When an osmium substitutional on iron in Al5FeSc [P4/mmm] (1 in 4) is calculated with OFR2, the DOS near EF (about ±0.4 eV) is 0.410 states/eV per atom.